First-principles data

Ba2CuAgSb2 [P-6m2], +2% uniaxial strain along [11-20]; r2SCAN (remark: doubtful: the gap is so narrow that the bands may be crossed or inverted); calculated min. direct gap 0.538 eV
W2ZrS2Se4 [#156]; GFN1-xTB (tight binding) (remark: doubtful: it relaxed to a cell whose proportions differ from the given one's by over 8%; without LO-TO splitting); highest Γ-point phonon frequency 403 cm⁻¹
Al5As3Se3 [#25], pressurized to 2 GPa; r2SCAN; directionally averaged hole effective mass (harmonic mean) 0.915 mₑ
Nb3Ti2Mo2 [#166], lattice fixed to that of Nb3W2Mo2; HSE06; N(E) within ~0.2 eV of EF 0.797 states/eV per atom
PbB2O4 [#66]; MACE-MPA-0 (machine-learned potential); arithmetic mean of the Voigt and Reuss shear moduli 45.89 GPa; Hill-averaged Young's modulus 120.0 GPa; VRH Poisson's ratio 0.307; polycrystalline longitudinal sound velocity 5.218 km s⁻¹; polycrystalline transverse sound velocity 2.753 km s⁻¹; Debye temperature from elastic constants 406.3 K
Ag3Rh3Ir6Al4 [#8]; r2SCAN; lowest zone-center optical phonon frequency (negative if imaginary) 66.43 cm⁻¹
Sn2S3 [#166]; r2SCAN+rVV10 (remark: doubtful: it relaxed to a cell whose proportions differ from the given one's by over 8%); formation energy -0.53 eV/atom; vs experiment: Sn2S3 (orthorhombic, Pnma): formation enthalpy = -263.6 kJ/mol (298 K)
AcAuTeO6 [#149]; mBEEF (remark: doubtful: a missing or small moment may come from starting with too little spin, or none); N(E) within ~0.2 eV of EF 0.865 states/eV per atom
Sr6AsP2At3 [#12], uniaxially strained by +2% along [100]; r2SCAN; average volume per atom 36.9 Å3/atom
Ce2ZrO6 [#164]; PBEsol (remark: doubtful: the result may have an error that comes from the set-up or the analysis); electron effective mass 4.84 mₑ
W3Ta2MoAl2 [#6]; r2SCAN; formation energy -0.18 eV/atom
Ba2TiTaO6 [#225], pressurized to 4.5 GPa; PBEsol+DMFT; long-time d-shell moment in the paramagnet (maximum over sites) 0.312 μB; maximum instantaneous local moment of a d shell 1.302 μB; m*/m_band 1.483
InSnCrF6 [#143]; HSE06; electron effective mass 1.12 mₑ
chloranil (C6Cl4O2), biaxial ε∥ = +4.5%, (001) plane; HSE06+D3; longest Cl–neighbour distance in the first coordination sphere 1.686 Å; lattice strain perpendicular to the (001) planes -4.072 %
TiVMoGa4 [#119]; PET-OMAD-S (machine-learned potential); lowest zone-center optical phonon frequency (negative if imaginary) 89.89 cm⁻¹
bcc Cs; LDA; N(E) within ~0.2 eV of EF 1.291 states/eV per atom; Fermi-surface average of vF 5.253 10⁵ m/s; arithmetic mean of the Voigt and Reuss shear moduli 3.08 GPa; Hill-averaged Young's modulus 7.93 GPa; C11 8.98 GPa; C12 4.90 GPa; vs experiment: shear modulus = 0.67 GPa (bcc, 298 K, annealed), Young's modulus = 1.69 GPa (bcc), C11 = 2.47 GPa (bcc, single crystal, 78 K), C12 = 2.06 GPa (cubic, single crystal, 78 K)
LaRu2GeSi [#107], biaxial ε∥ = +1.5%, (001) plane; HLE17; N(E) within ~0.2 eV of EF 0.546 states/eV per atom
VNi7 [#139]; r2SCAN; average volume per atom 10.6 Å3/atom
BeHgCuS3 [Imm2]; PET-OMat-S (machine-learned potential); average volume per atom 19.1 Å3/atom
Gd3Co2Zn [P4/mmm]; HSE06; formation energy -0.19 eV/atom
LiScInAl [#47]; PET-OMAD-S (machine-learned potential) (remark: doubtful: it relaxed to a cell whose proportions differ from the given one's by over 8%); formation energy -0.35 eV/atom
ScCuPb [#189], biaxial ε∥ = -1.6%, (10-10) plane; PBEsol; N(E) within ~0.2 eV of EF 0.194 states/eV per atom; elastic strain energy 5.016 meV/atom; mean in-plane normal stress in the tension-positive convention -2.498 GPa
CaYFe2O5 [P4/mmm]; HSE12s; calculated band gap Eg 0.00 eV
Ti4Co2CuIn4 [#10]; r2SCAN; N(E) within ~0.4 eV of EF 0.659 states/eV per atom